Computed values

1. Ba-Cd-Ga-Al compound BaCdGa2Al (I-4m2, #119): LDA ΔHf -0.4 eV per atom
2. VNbMo4 (P-3m1): HSE06 ΔHf -0.1 eV per atom
3. NbRuAl (Cmcm): MACE-MPA-0 (machine-learned potential) ΔHf -0.4 eV per atom
4. magnesium gold oxide MgAu2O4 (I41/a, #88): PBEsol ΔHf -0.9 eV per atom
5. Au-In compound Au6In (P4/mmm, #123): LDA ΔHf 0.0 eV per atom
6. Y-Ag-Zn-Al compound YAgZnAl2 (I4mm, #107): r²SCAN+SOC ΔHf -0.4 eV per atom
7. hafnium indium selenide HfInSe (P4/nmm, #129): PBEsol ΔHf -0.7 eV per atom
8. ordered Cs0.5Rb0.5I (P4/mmm, #123): LDA ΔHf -2.0 eV per atom
9. Ba-Ca-Pd compound BaCa3Pd (Pm-3m, #221): LDA ΔHf -0.3 eV per atom
10. GeLiO5Ta (C2/c, #15): optB88-vdW (remark: doubtful: it includes the strain energy of another functional's geometry) ΔHf -2.5 eV per atom
11. ordered Mg0.25Zn0.25Cd0.5S0.5Se0.5 (Pm, #6): SevenNet-0+D3(BJ) (machine-learned potential) ΔHf -0.8 eV per atom
12. Li-Pt-Al compound LiPtAl2 (Fm-3m, #225): LDA ΔHf -0.9 eV per atom
13. manganese cobalt sulfide MnCoS2 (P-4m2, #115): rVV10 ΔHf -0.6 eV per atom
14. sodium silver chloride NaAg4Cl5 (I4/mmm, #139): PBEsol ΔHf -0.7 eV per atom
15. ordered In0.2Al0.8P (R3m, #160): LDA ΔHf -0.5 eV per atom
16. As3BiKRb3Sr4 (I4mm, #107): r2SCAN ΔHf -0.9 eV per atom